- ordered Sc0.5In0.25Ga0.25N in Ima2, at 2.5 GPa: HSE06 lattice parameter a 6.729 Å, unit-cell edge length b 6.751 Å, c lattice constant 9.645 Å, mass per unit volume 5.010 g/cm³, mean nearest-neighbour (NN) spacing 2.024 Å, shortest Ga–X distance (X in the first shell) 1.970 Å
- Al3In3P4As2 in P3m1: r2SCAN lattice parameter a 4.064 Å, c lattice constant 19.98 Å, mass per unit volume 4.062 g/cm³, mean nearest-neighbour (NN) spacing 2.459 Å
- TaNbMo12 in R-3, +0.75% biaxial strain in the (0001) plane: r2SCAN lattice parameter a 11.94 Å, c lattice constant 5.463 Å, mass per unit volume 10.53 g/cm³, mean nearest-neighbour (NN) spacing 2.727 Å, shortest Ta–X distance (X in the first shell) 2.731 Å, longest Ta–X distance (X = first-shell neighbor) 2.780 Å
- SiSbTe3 in Cm, ordered Cm structure with 33% unlike-atom pairs: r²SCAN+rVV10 lattice parameter a 7.009 Å, unit-cell edge length b 4.044 Å, c lattice constant 10.59 Å, mass per unit volume 6.046 g/cm³, mean nearest-neighbour (NN) spacing 2.874 Å